Calculated properties

compound	system	method	remark	result
SiH2I2 adsorbed on Si-terminated TaSi2(10-12) precovered with 6.5 I per nm²	1.53 nm² cell	rev-vdW-DF2	the surface itself rearranges; an adsorbed state may be short-lived; it may split as it lands; the search may have missed a lower arrangement of the layer	net Bader charge of the adsorbate 0.01 e; change in work function due to adsorption -0.13 eV; highest unscaled harmonic adsorbate frequency ω_max 2195 1/cm
atomic Al adsorbed on Al-terminated γ-TiAl(110) precovered with 17.5 Al per nm²	1.37 nm² cell	rev-vdW-DF2	-	net Bader charge of the adsorbate -0.06 e; change in work function due to adsorption -0.08 eV; highest unscaled harmonic adsorbate frequency ω_max 205 1/cm
Mo(CH3C(CH2)(CH3)N)((CH3)3CN)(N(CH3)2)2 adsorbed on Si-terminated Mo5Si3(110)	-	rev-vdW-DF2	-	net Bader charge of the adsorbate -2.28 e; adsorbate-induced work function change, one adsorbate per 1.68 nm² -1.17 eV; highest unscaled harmonic adsorbate frequency ω_max 3107 1/cm
ZrCl4 adsorbed on Pt(111), with a quarter layer of O in fcc hollows (2×2)	coverage 0.94 per nm², intact	r2SCAN+rVV10	a bond of the surface opens	net Bader charge of the adsorbate 0.28 e; adsorbate-induced work function change 0.25 eV